Simulation summary

## FrRuF6 [R-3m]
DFT-HSE06 results
unit-cell edge length a: 8.235 Å
c lattice constant: 8.343 Å
density: 4.454 g/cc
mean NN distance: 2.031 Å

## HgCd3STe3 [R3m]
B3LYP results
calculated minimum direct band gap: 0.881 eV

## cubic perovskite BaZrO3, +4.5% [110]/[001] shear strain
PET-MAD-S 1.6 (machine-learned potential) results
strain energy per atom: 8.158 meV atom⁻¹
shear stress: 3.914 GPa

## Zr4AgZn3 [P4/mmm]
r²SCAN+SOC results
N(E) within ~0.2 eV of EF: 0.502 states/eV per atom

## MgSnZn2Te4 [C2/m]
DFT-HSE06 results
K0: 53 GPa

## NiSnF6 [R-3], at 5 GPa
MS-PBEl results
total magnetic moment per atom: 0.2 μ_B/atom

## GeSiS2Se2 [C2]
PET-OMat-S (machine-learned potential) results
arithmetic mean of the Voigt and Reuss shear moduli: 12.91 GPa
Young's modulus (Voigt–Reuss–Hill average): 31.12 GPa
ν (Hill average): 0.205
polycrystalline longitudinal sound velocity: 3.225 km s⁻¹
vt (polycrystal): 1.963 km s⁻¹
Debye temperature ΘD from the average sound velocity: 216.1 K

## Zr3ScAg4 [I4mm]
DFT-r2SCAN results
E_f: -0.2 eV per atom

## In3AlAs3Sb [Pmm2], pressure: 1.5 GPa
N12-SX results
cell volume per atom: 28 A^3/atom

## TaPtSe3Te [Cm], -1.2% biaxial strain in the (100) plane
rVV10 results
strain energy per atom: 2.410 meV atom⁻¹
direction-averaged in-plane stress σip (positive for tension): -1.380 GPa

## BaSrZnAl [R3m]
DFT-PBEsol results
cell volume per atom: 36 A^3/atom

## ZrNb3C3 [R3m]
optB86b-vdW results
remark: doubtful: the average over energy may be far from the value at the Fermi level itself, and can even change the other way
N(E) within ~0.2 eV of EF: 0.660 states/eV per atom

## Mg2IrSi2 [P4/mbm]
PET-OMAD-S (machine-learned potential) results
remark: doubtful: the cell is unstable against strain in DFT
C11: 136.3 GPa
C12: 262.8 GPa
C13: 30.36 GPa
C33: 156.9 GPa
C44: 25.72 GPa

## AlSn3Cu2 [Fmm2]
optB86b-vdW results
N(E) within ~0.4 eV of EF: 0.386 states/eV per atom
mixing energy relative to Al2Cu and Sn2Cu in the I4/mcm structure: 59.59 meV atom⁻¹

## MgCd3O4 [Pmmm]
DFT-HSE06 results
calculated electronic band gap: 1.3 eV

## La2NiGaC [P4/mmm]
r²SCAN+rVV10 results
calculated electronic band gap: 0.0 eV

## CuAl [Pmmn], in the unit cell of AgAl
DFT (LDA) results
N(E) within ~0.4 eV of EF: 0.342 states/eV per atom

## La2YTi [Pmmm]
DFT-PBEsol results
E_f: 0.2 eV per atom

## Zr2TaNbGe2 [Immm], +3% biaxial strain in the (001) plane, other dimensions held
PET-OMat-S (machine-learned potential) results
strain energy per atom: 33.10 meV atom⁻¹
direction-averaged in-plane stress σip (positive for tension): 8.618 GPa

## W4Si3C [Fmm2]
PET-MAD-S 1.6 (machine-learned potential) results
E_f: 0.2 eV per atom

## Ca3Ga2As4 [C2/c]
PET-OMat-S (machine-learned potential) results
arithmetic mean of the Voigt and Reuss shear moduli: 25.42 GPa
Young's modulus (Voigt–Reuss–Hill average): 64.49 GPa
maximum phonon frequency at Γ (simulation cell): 249.0 cm-1
ν (Hill average): 0.268
polycrystalline longitudinal sound velocity: 4.400 km s⁻¹
vt (polycrystal): 2.476 km s⁻¹

## Ta3Al5 [Fmm2]
MACE-MPA-0 (machine-learned potential) results
remark: without LO-TO splitting
maximum zone-center phonon frequency (no LO-TO splitting): 284 cm-1

## NaIrS2 [P-3m1]
WC results
cell volume per atom: 18 A^3/atom

## Cu2CdSiSe4 [I-42m]
optB88-vdW results
remark: doubtful: the gap is so narrow that the bands may be inverted
orientationally averaged effective hole mass (harmonic average): 0.118 m_e